Computed values

Compound	Symmetry	Case	Theory	Remark	Heat of formation [eV/atom]
hexagonal InYZn	P-62m, no. 189	-	PBEsol	-	-0.48
monoclinic Al4Ni7Pd	Pm, no. 6	-	PBEsol	-	-0.54
monoclinic GeSe3Sn2	C2/m, no. 12	atomic ordering with C2/m symmetry	PET-MAD-S 1.6 (machine-learned potential)	-	-0.31
trigonal CaH2S2	P-3m1, no. 164	-	r²SCAN+rVV10	-	-1.09
monoclinic La4SbScSe2	P2/m, no. 10	-	r2SCAN	-	-1.24
tetragonal CaHfO6Sc2	P4/mmm, no. 123	-	PBEsol	-	-2.90
Ga8PAs4Sb3	R3m	-	PET-MAD-S 1.6 (machine-learned potential)	-	-0.34
tetragonal Hg2SiTe4	I-42m, no. 121	-	PBEsol+D3(BJ)	-	0.00
orthorhombic CdGa2MgPt4	Cmmm, no. 65	-	LDA	doubtful: it includes the strain energy of another functional's geometry	-0.57
rhombohedral Cu3MgS2Se2	R3m, no. 160	-	r2SCAN	-	-0.48
MgPbZn2Te4	Amm2	-	PBEsol	-	-0.36
Co3Pt	I4/mmm	-	MACE-MPA-0 (machine-learned potential)	-	-0.06
ScAg2Zn	Fm-3m	-	mBEEF	-	-0.29
La3Ni2N3P2	I4/mmm	-	optB88-vdW	doubtful: it includes the strain energy of another functional's geometry	-1.33
trigonal C6Nb2Si3W	P3m1, no. 156	-	PET-OMAD-S (machine-learned potential)	-	0.07
trigonal S5SeSn2W	P3m1, no. 156	-	vdW-DF3-opt2	-	-0.46
trigonal AlGa3S2Se2	P3m1, no. 156	-	rev-vdW-DF2	-	-0.71
tetragonal BiPTl2	I-42d, no. 122	-	SCAN+rVV10	doubtful: it includes the strain energy of another functional's geometry	0.21
In3Ga2Sb4As	I-4m2	-	r2SCAN	-	-0.25
tetragonal N2ScZr	P4/mmm, no. 123	-	PBEsol	-	-2.08
triclinic GaNbO4	P1, no. 1	-	SOGGA	doubtful: it includes the strain energy of another functional's geometry	-2.33
Mg2Ge3	C2/m	-	PET-OMat-S (machine-learned potential)	doubtful: it relaxed to a cell whose proportions differ from the given one's by over 8%	0.01
TaNb2WSe8	P-6m2	-	LDA	doubtful: it includes the strain energy of another functional's geometry	-0.76
tetragonal Au2PbSn3	P42/mcm, no. 132	-	HSE06	doubtful: it includes the strain energy of another functional's geometry	-0.03
rhombohedral Li2NaO6Rh3	R-3, no. 148	-	TPSS	doubtful: it includes the strain energy of another functional's geometry	-1.15
monoclinic IrTi5	C2/m, no. 12	-	PET-MAD-S 1.6 (machine-learned potential)	-	-0.41
trigonal S2Se6Sn3W	P3m1, no. 156	-	rev-vdW-DF2	-	-0.18
tetragonal MoPt3Ti4	P4/mmm, no. 123	-	PET-OMat-S (machine-learned potential)	-	-0.72
tetragonal HfPt2	I4/mmm, no. 139	-	WC	-	-1.05
monoclinic O8Si3Te	C2, no. 5	-	HSE06	doubtful: it includes the strain energy of another functional's geometry	-2.42
tetragonal As2KMg4P	P4/mmm, no. 123	-	MACE-MPA-0 (machine-learned potential)	-	-0.62
YbGa2Al2	I4/mmm	-	r2SCAN	-	-0.47